DFT results

Calculations on a random alloy of Ti1.5Mn1.5AlC (Pm-3m) with r2SCAN yield a formation energy per atom of -0.41 eV/atom. With r2SCAN, we obtain for Clᵢ diffusion in zircon-type ZrSiO₄ (singly positive) (remark: this method missed its lab check) an E_m along [0 0 1] of 0.32 eV. Calculations on antisite Al on the N sublattice in ordered Sc₀.₅Al₀.₅N (Pmc2₁) (Wyckoff position 2a (0, 0.18, 0.56)) with r2SCAN with HSE06 band edges (remark: further charges may be stable) yield a full width at half maximum of the emission band at 300 K for hole capture at charge +2 of 0.51 eV. With r2SCAN+rVV10 with HSE06 band edges, we obtain for F on the Te site in Ag₂CdGeTe₃Se (Cm) (Wyckoff site 4b, x = 0.12, y = 0.23, z = 0.73, growth conditions minimizing the defect formation energy) a formation energy for E_F in the middle of the band gap of 1.35 eV.